| Compound | Space group | Functional | Result |
|---|---|---|---|
| TiWC | P31m | r2SCAN meta-GGA | volume 12.5 Å³/atom |
| Hf2Si (dihafnium silicide) | P6_3/mmc | r2SCAN meta-GGA | phonon-limited resistivity at 300 K 32.6 μΩ cm |